crystal, space group, case, theory, remark, maximum zone-center phonon frequency (no LO-TO splitting) [1/cm]
In₃Al₂P₂As₃, R3m, under biaxial strain of +1% in the (0001) plane, PET-OMat-S+D3(BJ) (machine-learned potential), without LO-TO splitting, 433